Calculated properties

formula, space group, case, method, IP [eV]
(100)-oriented ZrTaN₃ surface, Pnma, -, r²SCAN, 5.60
SbO2F, P21/c, (100) surface, r²SCAN, 9.83
Al2O3, Pbcn, (100) surface, r²SCAN, 6.34
(001)-oriented Ag₂ZnI₄ surface, I-4, -, r²SCAN, 6.33
(100)-oriented BNO₄ surface, P2₁/c, -, r2SCAN+rVV10, 7.60
TlHg3O2F3, P63mc, (11-20) surface, r2SCAN+rVV10, 6.06
BaNi6Cr6GeO18, R-3, (3-1-21) surface, r²SCAN, 4.80
Mg2(CH2O2N)(BO3), Ama2, (010) surface, r2SCAN+rVV10, 6.26
(101)-oriented RbSb surface, P2₁2₁2₁, -, r2SCAN+rVV10, 2.40
Fr4SnTe4, P-421c, (101) surface, r2SCAN+rVV10, 3.68
HgCdO2, P21/c, (10-1) surface, r2SCAN+rVV10, 5.35
Y₂O₂(CN₂), Immm, (011) surface, r²SCAN, 5.57
(1-13)-oriented LiLa₂YHfTiO₉ surface, P-1, -, r²SCAN, 5.95
(001)-oriented Pt₂MoO₇ surface, P2₁/c, -, GGA-PBEsol, 6.97
(211)-oriented α-SrBr₂ surface, -, -, r²SCAN, 6.83
(110)-oriented AlSbO₄ surface, P-42₁m, -, r2SCAN+rVV10, 7.96
(010)-oriented LiSi₂N₃ surface, Cc, -, r²SCAN, 5.37
(110)-oriented CuAl₂O₄ surface, I4₁/amd, -, r²SCAN, 5.56
(001)-oriented Cs₃Ag₂AuBi₂ surface, C2/m, -, r²SCAN, 2.64
(111)-oriented BiInO₃ surface, C2/c, -, r²SCAN, 5.77
(0001)-oriented K₄HgP₂ surface, R-3m, -, r2SCAN+rVV10, 2.44
(110)-oriented MgBeSi₂ surface, P4₂/nmc, -, r²SCAN, 4.01
(110)-oriented chalcopyrite NaPN₂ surface, -, -, r²SCAN, 5.40
(151)-oriented LiBaSr₂Sc₂GaAs₂O₅ surface, Cmme, -, r²SCAN, 2.99